Simulation summary

At the HSE06 level, Cl added to a threefold-coordinated C atom (bonded to three Si) near the interface of SiO₂ with the polar surfaces of 4H-SiC (1.0 Å into the 4H-SiC from interface 2, the C face, (000-1), of 4H-SiC against SiO2) (remark: one site in one model) shows a total spin magnetization in charge state 0 of 0.00 μB, a minimum bond length at the Cl atom (Cl–C bond), charge state 0 of 1.773 Å and an IAO charge on the chlorine atom (q = 0) of 0.03 e.
At the HSE06 level, Al_i (intralayer) in free-standing monolayer 2H-WSe₂ (remark: the same atoms are lower as another defect; the spin is unsure; such sites, shapes and spins missed their lab check) shows a total spin magnetisation (q = +1) of 2 μB.
At the HSE06 level, near-interface oxygen vacancy in a-SiO₂/a-InGaZnO₄ (4.1 Å into the amorphous SiO2 from interface 1, at a site bonded to 2 Si) (remark: one site in one model) shows a total spin magnetization in charge state +2 of 0.00 μB and a closest Si–Si distance across the vacancy at charge +2 of 5.17 Å.
According to HSE06, a Si dangling bond (backed by three Si, a centre of the Pb family) near the interface of SiO₂/Si(111) (model 2) (1.6 Å into the Si from interface 1) (remark: one site in one model) has a total spin magnetization in charge state 0 of 1 μB, a d_min of the Si atom (bond to Si, q = 0) of 2.329 Å, an IAO charge on the silicon atom (q = 0) of -0.01 e and a maximum Hirshfeld spin moment on a single atom (Si), charge state 0 of 0.59 μB.